CuPt-ordered Ga2PAs (No. 160), neutral arsenic-site vacancy (V_As), 28-atom simulation cell, with respect to the elemental phases | r²SCAN (remark: doubtful: it includes the strain energy of another functional's geometry) | defect formation enthalpy ΔHf 2.93 eV
Ga3AlN4 (No. 156), neutral gallium-on-aluminum antisite defect (Ga_Al), 32-atom simulation cell, with respect to the elemental phases | revPBE+D3 (remark: doubtful: it includes the strain energy of another functional's geometry) | defect formation enthalpy ΔHf 1.84 eV